Q: What does PET-OMAD-S (machine-learned potential) give for La$_{2}$PdCu in P4/mmm?
A: The arithmetic mean of the Voigt and Reuss shear moduli is 11.06 GPa, the Young's modulus (Voigt–Reuss–Hill average) is 31.45 GPa, the single-crystal elastic constant C11 is 83.97 GPa, the single-crystal elastic constant C12 is 60.99 GPa, the single-crystal elastic constant C13 is 59.41 GPa and the single-crystal elastic constant C33 is 76.89 GPa.

Q: What does DFT-r2SCAN give for CdHgZn$_{2}$S$_{4}$ in I-42m (ε_[001] = +1%, uniaxial)?
A: The computed bandgap is 1.38 eV.

Task: estimate the DFT-PBEsol result for Ga$_{2}$Mg$_{5}$Bi in I4/mmm (-0.8% equibiaxial strain in (001)).
Answer: density of states within about 0.2 eV of the Fermi energy 0.417 states/eV per atom, strain energy 0.591 meV/atom and average in-plane stress (σ$_{xx}$ + σ$_{yy}$)/2 (tensile > 0) -0.622 GPa

Task: estimate the DFT-PBEsol result for ZrSiS$_{4}$ in I4$_{1}$/amd (at a pressure of 1 GPa).
Answer: computed bandgap 1.51 eV

Q: What does DFT (LDA) give for C$_{14}$H$_{14}$I$_{2}$N$_{2}$OZn in P-1 (remark: doubtful: it includes the strain energy of another functional's geometry)?
A: The formation energy from the elements is -0.17 eV/atom.

Q: What does HSE06+D3 give for ScInTe$_{3}$ in Cmc2$_{1}$ (ε_[100] = -1.5%, uniaxial)?
A: The computed bandgap is 1.17 eV.

Q: What does DFT (LDA) give for BaPb$_{2}$Hf$_{3}$O$_{9}$ in Cmmm?
A: The computed E$_{g}$^dir is 3.142 eV.

Q: What does rVV10 give for YFeC$_{2}$ in P4/nmm (at the lattice parameters of LuFeC$_{2}$)?
A: The magnetic moment is 0.22 μB/atom.

Q: What does DFT-PBEsol give for ZrIrCuAl in P4/nmm?
A: The cell volume per atom is 15.4 A^3/atom.

Q: What does DFT-PBEsol give for SrMg2Hg6 in Immm (+3.6% biaxial strain in the (001) plane)?
A: The density of states within about 0.2 eV of the Fermi energy is 0.359 states/eV per atom and the average in-plane stress (σ$_{xx}$ + σ$_{yy}$)/2 (tensile > 0) is 1.518 GPa.

Q: What does DFT-PBEsol give for FeCo$_{2}$B in Pnma?
A: The longest center-to-vertex distance in the Co coordination polyhedron is 2.032 Å.

Q: What does PET-OMat-S (machine-learned potential) give for Ga$_{6}$NAs$_{5}$ in P3m1?
A: The formation energy from the elements is -0.20 eV/atom.